Simulation summary

Cd2HfSnO6 (Cm) by PBEsol => mean electron mass 0.27 electron masses
W2S3Se (Pmn2_1), two-dimensional crystal, 2-layer slab by LDA (remark: doubtful) => mean electron mass 0.51 electron masses
Ga2Al3P2As3 (Imm2) by PBE+D3(BJ) (remark: doubtful) => mean electron mass 0.38 electron masses
Cd2I3Cl (R-3m), two-dimensional crystal, 2-layer slab by PBE+D3(BJ) => mean electron mass 0.44 electron masses
Sb8Se5S7 (Pm) by r2SCAN+D3(BJ) => mean electron mass 0.37 electron masses
HfTi3O8 (Amm2) by PBE+U (remark: doubtful) => mean electron mass 1.81 electron masses
Mg2Hf2ZrTiO10 (Cm) by PBE (remark: doubtful) => mean electron mass 5.72 electron masses
LaYTa2O8 (P2) by PBE => mean electron mass 1.70 electron masses
Mg2CdZnS4 (Pm) by r2SCAN => mean electron mass 0.24 electron masses
VNbO5 (P2/m) by PBE => mean electron mass 1.21 electron masses
ScSbGe2Se5 (P3m1) by PBE+rVV10L (remark: doubtful) => mean electron mass 0.59 electron masses
BN (P-6m2), two-dimensional crystal, 3-layer slab by LDA => mean electron mass 0.51 electron masses